Au3Co2NiO6 (space group C2/m) by HSE (remark: not the ground state; doubtful: the cell and its end members may not have kept one structure) → energy of mixing ΔE_mix (reference states: AuCoO2 and AuNiO2, both in space group R-3m) -34.98 meV atom⁻¹